Calculations on HfVB4 (Pmmm) (1/1 SL) with PET-OMat-S (machine-learned potential) yield an average volume per atom of 9.0 A^3/atom. With OFR2, we obtain for Rb2LiIrI6 (P-3m1) (at a pressure of 1 GPa) an average volume per atom of 34.3 A^3/atom. With DFT-PBEsol, we obtain for ordered Si0.5Ge0.25Sn0.25 (P3m1) (-2% equibiaxial strain in (10-10)) a c lattice constant of 6.610 Å, a calculated density of 4.420 g cm⁻³, a mean NN distance of 2.424 Å, a minimum first-shell coordination distance d_min of Ge of 2.371 Å, a longest Ge bond length in the first coordination shell of 2.546 Å and an ε_⊥ (normal to the (10-10) plane) of 1.348 %. Calculations on TiRhPtIn (I-4m2) with DFT (LDA) yield an average volume per atom of 15.3 A^3/atom.